DFT results

Formula	Symmetry	Method	Remark	Energy of mixing from MgZnSn2O6 and MgZnGe2O6 in the R3 structure [meV/atom]
MgZnSnGeO6	R3	PBEsol	doubtful: it includes the strain energy of another functional's geometry	12.78